Calculated properties

Within r2SCAN, NaLuO2 in R-3m is found to have a theoretical density of 7.28 g/cm³, a signed distance to the hull of all other phases (positive above) of -141 meV per atom and a cohesive energy per atom of 5.81 eV per atom.